Computed values

compound & symmetry & system & method & volume per atom [Å3/atom] \\
\hline
tetragonal BaSrO2 & P4/mmm, no. 123 & - & DFT-r2SCAN & 19 \\
tetragonal TaIr2Cu & I4/mmm, no. 139 & - & r2SCAN+SOC & 14 \\
rhombohedral Ga2PbBr6 & R3, no. 146 & (0001) biaxial strain, ε = -1.5% & HSE06+D3 & 35 \\
orthorhombic MoCu3 & Pmm2, no. 25 & - & DFT-PBEsol & 13 \\
hexagonal RuRh3 & P63/mmc, no. 194 & - & DFT-PBEsol & 13 \\
orthorhombic Ta4Pd3Pt3 & Cmmm, no. 65 & - & vdW-DF2 & 18 \\
trigonal Nb3Ru2Mo4 & P-3m1, no. 164 & - & DFT-r2SCAN & 16 \\
rhombohedral SrPbSn2O6 & R3, no. 146 & +1.6% [0001] uniaxial strain & SevenNet-0 (machine-learned potential) & 16 \\
tetragonal HfAg5 & P4/mmm, no. 123 & (001) biaxial strain, ε = -1% & MACE-MPA-0 (machine-learned potential) & 19 \\
orthorhombic Mg3MoP4 & Pmn21, no. 31 & -0.5% [100] uniaxial strain & DFT-PBEsol & 23 \\
trigonal HfTiPtS6 & P3m1, no. 156 & - & DFT (LDA) & 19 \\
tetragonal BaV2P2 & I4/mmm, no. 139 & - & DFT-HSE06 & 19 \\
rhombohedral ZrTe2 & R-3m, no. 166 & - & DFT (LDA) & 29 \\
tetragonal RhNiCu & P4mm, no. 99 & - & BEEF-vdW & 13 \\
Ti4N3O & Cmmm & - & DFT-r2SCAN & 10 \\
Zr3MoPd2Si3 & Amm2 & - & DFT-PBEsol & 16 \\